Computed values

thermal ALD of NiSi on Ni/Si-terminated NiSi(010) (axis lengths b < a < c) by sequential exposure to Ni(tmeda)Cl2 and SiH3CH3, doses: 10 Pa for 2 s then 100 Pa for 10 s, with 5 s purges, tmeda: tetramethylethylenediamine; a mean-field microkinetic model on optB88-vdW//rev-vdW-DF2 (worse than guessing on published processes) (remark: this model missed its lab check; growth from the precursor alone may be false; the model has no sink for the precursor's carbon, so any that stays limits growth; some by-products' volatility is assumed; saturation is unsure, as dense layers rebuild the surface; self-limited growth, off the film's composition, with solid C favoured; the amount may depend on the film's assumed reach); net Ni GPC at 300 °C: 24 atoms/nm²; net Si GPC at 300 °C: 48 atoms/nm²; net Ni GPC at 400 °C: 26 atoms/nm²; net Si GPC at 400 °C: 52 atoms/nm²
GaP, H_i, net spin 1 μB at charge 0 and 0 μB at charge -1, in a metastable form at charge 0; DD-r²SCAN (remark: one charge is never the lowest (negative U); such values missed their lab check); vertical photoluminescence energy for electron capture at charge 0: 1.12 eV; vertical electron photoionization energy of the defect in charge state -1: 2.11 eV; vertical luminescence energy for valence-band hole capture, initial defect charge -1: 0.25 eV; vertical valence-band-to-defect transition energy, initial charge 0: 1.23 eV
polar tetragonal (P4mm) BaTiO3(001) slab between the (001) faces of two short-circuited platinum electrodes, 25 cation planes thick, ending in BaO, fcc Pt strained to fit the film, abrupt single-domain model, planes counted from the interface that the polarization points away from; r²SCAN+rVV10 (remark: not checked against measurements); layer-projected DOS at the Fermi energy, cation layer 1: 0.013 per eV per cation; layer-projected DOS at the Fermi energy, cation layer 2: 0.025 per eV per cation; layer-projected DOS at the Fermi energy, cation layer 3: 0.00031 per eV per cation; layer-projected DOS at the Fermi energy, cation layer 4: 0.0017 per eV per cation; layer-projected DOS at the Fermi energy, cation layer 5: 1.2e-05 per eV per cation; layer-projected DOS at the Fermi energy, cation layer 6: 0.00013 per eV per cation
(101)-oriented α-cristobalite SiO2 with 4.9 × 10¹⁴ surface OCH3 groups/cm², Cl atom (bonded to C of the surface) of reacted SiCl4 (split into Cl3Si (on O) and CH3Cl (with CH3 from the slab, with no bond to the surface)), coverage 0.61 per nm²; r²SCAN on r²SCAN+rVV10 geometries (remark: other products may be lower); Bader atomic charge q(Cl) in the electronic ground state: -0.31 e; net Bader charge of the core-ionized chlorine atom, core-hole charge included: 0.27 e; Bader electron gain ΔN of the adsorbate in response to core ionization (overestimates the transferred charge): 0.42
aqueous conversion of [Ta(C3H2O4)(C3H3O4)(OH)3]⁻ (distorted octahedral, singlet, ligand bound by 3 carboxyl O, protonated at carboxyl O) to [Ta(C3H2O4)2(OH)2]⁻ (octahedral, singlet, ligand bound by 4 carboxyl O), balanced by liquid water; ligand, in any protonation state: malonate; PBE0-D3(BJ)/SMD//B3LYP-D4 with no outer waters (remark: not checked against measurements); ΔG° at 25 °C: -15.3 kJ/mol
wurtzite GaN (space group P63mc), In on Ga's site next to a vacancy of N, charge +2, spin 1/2, about Cs symmetry, nucleus: Ga with 4 N at 1.92 to 1.95 Å, 3.22 Å from the atom with the most spin; HSE06 (remark: rough, as it's sensitive to the k-mesh; the isotropic part lacks core polarization); isotropic hyperfine parameter a(⁶⁹Ga): 23.0 MHz; b(⁶⁹Ga) (axial hf term, A∥ = a + 2b): 0.89 MHz
zincblende SZn, V_S, net spin 1 μB at charge +1 and 0 μB at charge 0; HSE06 (remark: one charge is never the lowest (negative U); one vibration describes it poorly; such values missed their lab check); Huang–Rhys S of the final charge state +1 after a vertical transition at the geometry of charge state 0: 130; effective phonon energy at charge +1, +1/0 configuration coordinate: 9 meV; Huang–Rhys S of the final charge state 0 after a vertical transition at the geometry of charge state +1: 86; effective phonon energy at charge 0, +1/0 configuration coordinate: 14 meV; full width at half maximum of the emission band at 0 K for electron capture at charge +1: 0.25 eV
P3̅m1 HfS2 with Nb at 3.1×10²⁰ cm⁻³ on 2.08% of Hf sites, bulk layered crystal, periodic array of neutral dopants, at the undoped r2SCAN+rVV10 lattice, site symmetry 2/m, no spin-orbit coupling; TASK on r²SCAN+rVV10 geometries (remark: not checked against measurements; another form is close in energy, and other methods may prefer it); first moment of the minority-spin Nb d-derived conduction-band level, measured from the VBM: 1.98 eV; lowest energy of the minority-spin Nb d-like level lying in the conduction band, measured from the valence-band maximum: 1.81 eV; upper edge of the minority-spin niobium d level in the conduction band above the valence-band maximum: 2.06 eV; occupancy of the minority-spin Nb d level in the conduction band: 0.0 %; share on Nb of the minority-spin Nb d level in the conduction band: 43 %
rutile O2Ti, Os_Ti, charge 0, spin 1, about D2h symmetry, nucleus: Os with 6 O at 1.95 to 2.01 Å, part of the defect and with the most spin; DD-PBE0 on HSE06 geometries (remark: transition-metal guests' couplings missed their lab check; the orbital term is left out, and may be large; the isotropic part lacks core polarization); ¹⁸⁹Os anisotropic hyperfine parameter b (A_∥ = a + 2b): 38.4 MHz
a-InGaZnO (In:Ga:Zn = 10:1:1), In atom (bonded to 5 O; 2.47 Å from the defect) at interstitial H (charge -1; as a hydroxyl; nearest metals In at 2.3 Å, Zn at 2.4 Å, In at 2.5 Å, In at 2.7 Å and In at 2.9 Å); r²SCAN (remark: not checked against measurements; a learned potential made the glass; it may ionize in a larger cell; metals trap two of the electrons, and in HSE06 such forms are almost never as stable as charge +1; includes a lasting rearrangement of the glass; without the cell's charged background, about 0.2 eV higher per unit of positive charge; with the core hole its sign may differ); initial-state chemical shift of the In 1s binding energy from its mean in the defect-free film: 0.08 eV; ΔE_B(In 1s, initial state) with respect to the same site in the defect-free cell: 0.16 eV
aqueous reaction H3PO4 + H4O7Si4 (SMILES O[Si]12O[SiH]3O[SiH](O[SiH](O3)O1)O2) → H7O11PSi4 (SMILES O=P(O)(O)O[Si]1(O)O[SiH]2O[SiH](O)O[SiH](O2)O1), undissociated molecules at 1 mol/L in pure water, no explicit solvent; LC-ωPBE-D3(BJ)/SMD//B3LYP-D4 (remark: checked against only a few measurements); ΔG_rxn at 25 °C: -52.5 kJ/mol
AlNTi2 (space group No. 194), vacancy-assisted potassium migration, on Al's site, paired with a vacancy of Al; optB86b-vdW on r²SCAN geometries (remark: not checked against measurements); vacancy–solute binding energy, positive for attraction: 0.67 eV
Al3Ni2 (space group No. 164), vacancy-assisted platinum migration, on Al's site, paired with a vacancy of Al; RPBE on r²SCAN geometries (remark: the same calculation in r2SCAN missed its lab check; an upper bound); Q at fixed vacancy concentration: 0.88 eV
Pca2₁ Hf0.5Zr0.5O2 with 6.25% Pr on cation sites, compensated by vacancies on 1.56% of O sites, stress-free, one quasi-random Hf15Zr15Pr2O63 cell, lowest unconstrained path found for polarization reversal in 32 formula units; r²SCAN+rVV10 (remark: 4f levels left out); cell volume per cation at the saddle point: 33.70 Å^3; calculated energy gap (at the transition state): 4.06 eV
the reaction SiH2Cl2* → SiH2Cl* + Cl* on Si-terminated TaSi2(10-12) precovered with 11.8 Si per nm², 1.53 nm² cell; optB88-vdW//rev-vdW-DF2 (remark: not checked against measurements); reaction energy relative to isolated adsorbed species, without coadsorbate interactions: -1.01 eV
interstitial hydrogen in amorphous tin zinc oxide (Sn:Zn = 2:1), mean over sites; HSE06 + transition-state theory with r²SCAN prefactors (remark: a learned potential made the glass; not checked against measurements; in r2SCAN it would probably ionise first at most sites; a larger cell would probably lower r2SCAN's barrier at some sites); log₁₀ Γ (Γ in s⁻¹), minimum-barrier H hop between metal sites, charge -1, T = 100 °C: 2.4; log₁₀ Γ (Γ in s⁻¹), minimum-barrier H hop between metal sites, charge -1, T = 250 °C: 5.5; log₁₀ Γ (Γ in s⁻¹), minimum-barrier H hop between metal sites, charge -1, T = 400 °C: 7.2
Sc_W defect 2.2 Å below the W(110) surface; rev-vdW-DF2; perpendicular height of scandium measured from the outermost atoms of the clean surface: -2.17 Å; Sc displacement from the ideal lattice site: 0.00 Å; distance between Sc and the closest W atom: 2.77 Å; Bader charge on Sc: 1.21 e; largest host-lattice atomic displacement u_max: 0.09 Å
oxygen interstitial close to the amorphous Al2O3/amorphous InGa3Zn2O8 interface, 0.2 Å into the amorphous InGa3Zn2O8 from interface 1, bonded to 1 O at charge +2, bonded to 2 Ga + 2 Zn at charge -2; HSE06 (remark: one site in one model); total spin moment in charge state +2: 2 μ_B; shortest bond distance from the O atom, to a neighboring O, charge state +2: 1.195 Å; IAO-based partial atomic charge on O at total charge +2: 0.09 e; maximum Hirshfeld spin moment on a single atom (O), charge state +2: 0.97 μ_B
two H on one O site, (2H)_O, in amorphous InGaZnO4 with a low density of 4.75 g/cm³, mean over sites; DD-PBE0 + transition-state theory with r²SCAN prefactors (remark: a learned potential made the glass; not checked against measurements; a larger cell would probably lower r2SCAN's barrier at some sites); log10 rate constant (s⁻¹) for the lowest-barrier conversion of two metal-bound H into one metal-bound H and a hydroxyl, q = 0, T = 100 °C: -6.7; log10 rate constant (s⁻¹) for the lowest-barrier conversion of two metal-bound H into one metal-bound H and a hydroxyl, q = 0, T = 250 °C: -1.0; log10 rate constant (s⁻¹) for the lowest-barrier conversion of two metal-bound H into one metal-bound H and a hydroxyl, q = 0, T = 400 °C: 2.2
WF6/diamond(100)-2×1 (bare, symmetric dimers), coverage 0.99 per nm², intact; RPBE-D3//r²SCAN+rVV10 (remark: the same calculation in r2SCAN+rVV10 missed its lab check; at best metastable, as a reacted form is lower in r2SCAN+rVV10); E_ads (negative for stable adsorption): -0.27 eV
Ca/Si co-doped rocksalt Al0.67Sc0.33N with 8.33% Ca and 8.33% Si on the cation sites, stress-free, one quasi-random Al24Sc16Si4Ca4N48 cell; HSE06 on r²SCAN+rVV10 geometries (remark: this method missed its lab check); calculated energy gap (counting any defect levels): 1.83 eV
the Ti vacancy on Si/Ti-terminated C54 TiSi2(100), ideal cut, with a the shortest axis and c the longest; PBEsol (remark: the same calculation in r2SCAN missed its lab check on pure metals' adatoms; a lower path may exist; may depend on the cell's size; may not be converged with the cell's size; this ideal face wouldn't be stable in equilibrium); migration energy E_m for motion along [0-11]: 1.34 eV; energy barrier for migration parallel to [0-11] from the lowest metastable minimum on the path: 0.97 eV
Zn2SnO4 (P4122) containing 7.7×10²⁰ cm⁻³ substitutional Zr on Sn sites (6.25% site fraction), periodic array of neutral dopants, at the undoped r2SCAN lattice, no spin-orbit coupling; TASK on r²SCAN geometries (remark: not checked against measurements); VBM energy of the doped crystal relative to the pristine VBM, after alignment at the host cores: -0.005 eV; spectral weight retained by the valence band edge: 99 %; atom-projected weight of Zr at the valence band edge E_V: 0.0 %; ΔE_CBM (doped minus undoped, host cores aligned): 0.087 eV; band-unfolding weight of the CBM state: 97 %; fraction of the conduction band edge state on zirconium: 0.3 %
amorphous SrTiO3, reaction Ti-O + HCl → Ti-Cl + H-O of one molecule with one Ti-O bond, at one 1.8 Å bond picked as typical, with the attacked Ti bonded to 4 O, and the leaving O to 1 Ti and 3 Sr at angles of 109°, 114° and 124° to the bond, before the molecule comes; r²SCAN+rVV10 (remark: a learned potential made the glass); atoms-in-molecules (AIM) charge on the Ti undergoing attack: 2.15 e; Bader charge on the leaving O atom: -1.32 e
SiFI3* on Si-terminated Mo5Si3(110); optB88-vdW//rev-vdW-DF2 (remark: the same calculation in rev-vdW-DF2 missed its lab check on binding energies); Gibbs adsorption energy within the harmonic approximation at 200 °C and 10 Pa: 0.47 eV; Gibbs adsorption energy within the harmonic approximation at 300 °C and 10 Pa: 0.73 eV; Gibbs adsorption energy within the harmonic approximation at 400 °C and 10 Pa: 0.99 eV
Al2SiO5-covered GaN(0001), Ga atom (bonded to 1 F at 1.84 Å and 3 N at 1.92 to 1.94 Å; bonded to the added F; 1.0 Å into the GaN from the interface at the Ga face (0001) of GaN) at a Ga dangling bond (backed by three N) with added F (charge 0; 0.2 Å into the GaN from the interface at the Ga face (0001) of GaN) in a stack; HSE06 ΔSCF (remark: atoms' shifts narrowly missed their lab check; one small model of the interface); Ga 2p binding energy minus its average over interior sites of the GaN without the defect: 0.54 eV
La2Si2O7 with an amorphous structure, reaction La-O + H2 → La-H + H-O of one molecule with one La-O bond, at one 2.53 Å bond picked as typical, with the attacked La bonded to 8 O, and the leaving O to 4 La at angles of 93°, 103° and 111° to the bond; r²SCAN+rVV10 (remark: a learned potential made the glass; other bonds change too; counted from a lower form of the glass); ZPE correction to the energy of the reactant complex (relative to the isolated molecule and pristine glass): 0.19 eV; ZPE(TS) − ZPE(free gas) − ZPE(empty glass): 0.20 eV; zero-point energy correction to the reaction energy (relative to the free gas and the empty glass): 0.20 eV
Ge_2O≡Ge dangling bond near the Ge(001)/SiO2 interface, 0.6 Å into the Ge from interface 1, total charge 0, reaction: Ge• + HCl → Ge-Cl + H; RPBE (remark: one path at one site in one model; an end point may not be fully relaxed; may include a change elsewhere in the stack; not checked against measurements); reaction energy ΔE_r with non-interacting reactants and non-interacting products: 2.54 eV
the gas-phase ligand exchange Mo(CH2CHCH2)Cp(CO)2 + Al(CH3)2Cl → MoCpCl(CO)2 + Al(CH2CHCH2)(CH3)2; PBE0-D3(BJ)//ωB97X-D3(BJ) (remark: not checked against measurements; one step's saddle wasn't found in DFT); relative enthalpy ΔH of the singlet TS in step 1 of 2 at 298 K (separated reactants as zero): 97.5 kJ/mol
H/Si0.5Ge0.5(100)-(2×1) (1 H per dimer atom) + HCl (2.4 nm⁻²), recoil ejection of GeH2 from the surface, kick along the outward normal to the group GeH2 as a whole, which has 2 Ge-Si bonds to the surface and whose Ge lies 3.18 Å below the highest atom, 1.22 nm² cell at 0 K; r²SCAN molecular dynamics (remark: not checked against measurements); estimated residual outward kinetic energy of GeH2 after escape, for a recoil energy of 6.415 eV: 0.15 eV; estimated residual outward kinetic energy of GeH2 after escape, for a recoil energy of 6.768 eV: 0.42 eV
solid Fe(C10H14O2)(CO)3 (C10H14O2 has SMILES CC(=O)OC1=CC(C)(C)CC=C1), molecular crystal, space group P-1, 2 formula units per primitive cell; rev-vdW-DF2 (remark: this method missed its lab check on differences between like compounds; melting and decomposition are ignored; this method overstates metal-organics' vapor pressures, on average over tenfold; this functional's sublimation energies depend on the pseudopotentials); log₁₀(P_sat/Pa) at 25 °C: -0.9; log₁₀(P_sat/Pa) at 75 °C: 1.6; log₁₀(P_sat/Pa) at 125 °C: 3.5; temperature at which the vapour pressure of the solid reaches 1 Torr: 360 K
cubic BN (F-43m) containing 5.3×10²¹ cm⁻³ substitutional Ge on B sites (6.25% site fraction), periodic array of neutral dopants, at the undoped r2SCAN lattice, no spin-orbit coupling; LAK on r²SCAN geometries (remark: not checked against measurements); electron Fermi energy (E_F − E_c) with the donors replaced by host atoms and their electrons compensated by jellium: 1.112 eV